Simulation summary

crystal & space group & case & method & remark & calculated band gap [eV] & measured \\
\hline
YHf$_{2}$N$_{3}$ & I4/mmm & - & r²SCAN+SOC & - & 0.00 & - \\
Ni$_{2}$Si & P4/nmm & - & MN12-SX & - & 0.00 & Ni2Si (Pnma): band gap 0 eV (metallic, no gap) \\
Cd$_{3}$Hg$_{2}$SeTe$_{4}$ & R3m & -2.4% biaxial strain parallel to (10-10) & optB88-vdW & - & 0.00 & - \\
BaSi$_{6}$N$_{8}$O & Imm2 & P = 6 GPa & r²SCAN+SOC & - & 4.85 & - \\
ZrPt$_{2}$Se$_{4}$Te$_{2}$ & P-3m1 & - & HSE06 & - & 0.00 & - \\
Ca$_{3}$PtO$_{4}$ & I4/mmm & - & HSE06 & doubtful: two programs disagree under PBEsol & 3.35 & - \\
β-MoB & Cmcm & +2.4% biaxial strain in the (100) plane & HSEsol & - & 0.00 & unstrained MoB (β, Cmcm): band gap 0 eV (metallic, no gap) \\
Ti$_{2}$Sn$_{3}$S$_{7}$Se$_{3}$ & P3m1 & - & HSE06+D3(BJ) & - & 0.66 & - \\